Compound, Symmetry, System, Method, Remark, Result
CH3CH2C(O)CHCHCHCH adsorbed on Ir(111), -, -, optB88-vdW//rev-vdW-DF2, the same calculation in rev-vdW-DF2 missed its lab check, "formation energy (gas-phase references: CH4, H2O, H2) 5.40 eV"
amorphous SiOₓ with x = 1.75 (modelled as Si40O70), -, "reaction Si-O + NH3 → Si-NH2 + H-O of one molecule with one Si-O bond, mean over 3 typical bonds", r2SCAN on r2SCAN+rVV10 geometries, "barely checked against measurements; the glass is a bond-switching model; probably about 0.2 eV too low, to judge by coupled cluster on molecules; at some sites the attacked bond doesn't fully break", TS energy (relative to the isolated molecule and bare glass) 2.13 eV
BuPO3H2 adsorbed on amorphous SiO2 with 4.1 F per nm², -, molecularly adsorbed at 0.69 per nm², r2SCAN+rVV10, "one small patch, and a learned potential made the glass; the surface is metastable, as it has a lower form", "Bader charge on the adsorbate (net, positive for electron loss) 0.02 e; VL shift upon adsorption -0.77 eV"
non-crystalline In–Ga–Zn oxide with [In]:[Ga]:[Zn] = 2:2:1, -, "Ga atom (bonded to 5 O; to 4 O without the defect; 2.50 Å from the defect) at interstitial H (charge -1; as a hydroxyl; nearest metals Zn at 2.5 Å, Ga at 2.5 Å, In at 2.8 Å, Zn at 2.8 Å and In at 3.0 Å)", DFT-r2SCAN, "not checked against measurements; a learned potential made the glass; metals trap two of the electrons, and in HSE06 such forms are almost never as stable as charge +1; without the cell's charged background, about 0.2 eV higher per unit of positive charge; with the core hole its sign may differ", "initial-state Ga 1s core-level shift (CLS) from the mean Ga binding energy in the defect-free film 0.10 eV; Ga 1s binding energy shift in the initial-state approximation, relative to the same atom without the defect -0.21 eV"
amorphous In-Ga-Zn oxide (In:Ga:Zn = 1:3:2), -, "H atom (neighbours Ga at 1.56 Å (which has 3 O), Zn at 1.92 Å (3 O); nearest O at 2.51 and 2.71 Å) at an O vacancy holding two H (charge +1; as two H on metals; the missing O was bonded to 1 In, 1 Ga and 2 Zn; nearest metals Ga at 1.7 Å, Zn at 1.9 Å, Zn at 2.3 Å, In at 2.8 Å and Zn at 3.5 Å)", DFT-r2SCAN, a learned potential made the glass; this form is never the stable one in HSE06, Fermi contact term of the ¹H hyperfine interaction 55 MHz; principal hyperfine parameter Aii of ¹H (smallest in magnitude) 51.0 MHz; intermediate-magnitude principal value of the ¹H hyperfine tensor 53.3 MHz; ¹H hyperfine coupling tensor principal component (largest in magnitude) 60.7 MHz
hafnon (hafnium(IV) silicate), -, "K interstitial defect, each chemical potential set to the energy per atom of the pure element", r2SCAN with HSE06 band edges, a lower state may be missing; not checked against measurements, midgap formation energy 5.22 eV; q minimizing the formation energy E_f(q) at EF = Eg/2 above the VBM 1 e
anatase titanium(IV) oxide, "I41/amd, No. 141", Ti-site Mn, DFT-HSE06, this method missed its lab check on levels, "zero-phonon line for hole capture in charge state -1 2.28 eV; reorganization energy for hole capture by the q = -1 defect 1.09 eV; ⟨ħω⟩ (h⁺ capture, initial q = -1) 84 meV; lower-bound estimate of the Huang–Rhys parameter S for hole trapping in charge state -1 13.0; classical energy barrier for hole capture by multiphonon emission at charge -1 0.33 eV; peak emission energy Eem for hole capture at charge -1 (if radiative) 1.20 eV"
non-crystalline In–Ga–Zn oxide with [In]:[Ga]:[Zn] = 5:1:3, -, "24 Zn atoms, quenched sample no. 4, free of defects", HSE06 on r2SCAN geometries, such values missed their lab check; a learned potential made the glass, ⁶⁷Zn C_Q magnitude averaged over all sites 22.5 MHz; mean absolute ⁶⁷Zn C_Q of the 21 ZnO4 sites 22.3 MHz; mean absolute ⁶⁷Zn C_Q of the 3 ZnO5 sites 23.4 MHz
reaction AlH2(Me-amd)* → AlH(Me-amd)* + H* on Al/Sc-terminated Al3Sc(111), -, "Me-amd: N,N'-dimethylacetamidinate", RPBE//rev-vdW-DF2, this method puts whole depositions too far uphill, "surface reaction energy ΔE, each adsorbate in its own cell -1.62 eV"
cleavage of the Ge–O bond of Ge(OH)3-OH by HF in the presence of H3O⁺ in water, -, "associative reaction path, 1 M etchant as a preformed complex, 3 added explicit waters", PBE0-D3(BJ)/SMD//B3LYP-D4, this method missed its lab check, ΔG(separated reactants → product complex) at 25 °C 11.1 kJ/mol
AlN (aluminium nitride), -, "Al-site Ni, most stable configuration of each charge state", DD-r2SCAN, not checked against measurements, "lowest eigenvalue of the elastic dipole tensor in charge state -1, with the Fermi level at the VBM (positive for lattice expansion) -1.5 eV; elastic dipole P_mid (intermediate eigenvalue, positive for outward expansion of the crystal), charge -1, EF = VBM 8.9 eV; largest principal elastic dipole component, q = -1, Fermi level referenced to and set at the VBM (positive sign for lattice dilation) 10.7 eV"
"O-deficient, Ba-doped monoclinic ZrO2 (P21/c), 3.12% of cation sites holding Ba and 1.56% of O sites empty for charge neutrality", -, "epitaxial constraint: polar phase (001), biaxial strain -1%, orientation of lowest energy for this phase, 1 SQS, Zr31BaO63", DFT-r2SCAN, not checked against measurements, relative energy (polar Pca2_1 film = 0) -27.2 meV per formula unit